Simulation summary

[Boltzmann equation in the hybrid HSE06] ScCrTeO6 (space group P-31c) (remark: without scattering by spins): lattice thermal conductivity anisotropy ratio κ_max/κ_min at room temperature (BTE, HSE06) = 1.44, HSE06 Boltzmann-transport lattice thermal conductivity κl along the poorest-conducting direction at room temperature = 10.55 W/(m·K), orientation-averaged phonon thermal conductivity at room temperature calculated with the HSE06 hybrid functional = 13.66 W/(m·K)
[Boltzmann equation in the hybrid HSE06] CaFe2O4-type BaGd2O4 (remark: without scattering by spins): lattice thermal conductivity anisotropy ratio κ_max/κ_min at room temperature (BTE, HSE06) = 2.53, lowest principal lattice thermal conductivity κ_lat at room temperature with the HSE06 hybrid functional = 2.56 W/(m·K), HSE06-BTE ⟨κl⟩ at room temperature = 4.00 W/(m·K)